Crystal & Symmetry & System & Theory & Result \\
\hline
Ge & Fd$\bar{3}$m, No. 227 & ordered alloy with silicon at a site fraction x = 1/32 on the germanium sublattice, charge-neutral Ge$_{31}$Si cell with I$\bar{4}$3m symmetry & r2SCAN & mean a-axis lattice parameter in terms of the host cell 5.670 Å \\
Ru & P6$_{3}$/mmc, No. 194 & ordered alloy with lithium at a site fraction x = 1/16 on the ruthenium sublattice, charge-neutral Ru$_{15}$Li cell with P$\bar{6}$m2 symmetry & PBEsol & mean a-axis lattice parameter in terms of the host cell 2.687 Å; average lattice parameter c referred to the host unit cell 4.233 Å \\